Computed values

When SiMe3Cl adsorbed on bare CoSi2(111), ending in a Si-Co-Si trilayer (adsorbed as the whole molecule, 0.91 per square nanometre) is calculated with r2SCAN+rVV10, the nearest nonbonded approach of adsorbate Cl to surface Si is 3.76 Å and the largest Δr(Si–Cl) upon adsorption is 0.011 Å.